First-principles data

Q: What does PET-MAD-S 1.6 (machine-learned potential) give for nickel dioxide (NiO₂) (I4₁/amd, tetragonal) (remark: doubtful: it includes the strain energy of another functional's geometry)?
A: The energy per atom referenced to the P3̄m1 structure is 245.2 meV per atom.